DFT results

InGaBAl₃N₆ in Cm was studied in SCAN (remark: doubtful: it includes the strain energy of another functional's geometry), where its energy of mixing from InGa2Al3N6 and InB2Al3N6 in the P1 structure equals 68.97 meV/atom.